Computed values

## amorphous InGaZnO4, O atom (bonded to 1 In and 2 Ga; 2.49 Å from the defect) at interstitial H (charge -1; as H on metal; nearest metals Ga at 1.9 Å, In at 1.9 Å, Ga at 3.2 Å, Ga at 3.2 Å and Ga at 3.4 Å)
r²SCAN results
remark: such values missed their lab check; a learned potential made the glass; usually not the lowest form at this charge; includes a lasting rearrangement of the glass
quadrupole coupling C_Q of ¹⁷O: 4.62 MHz
field-gradient asymmetry η: 0.88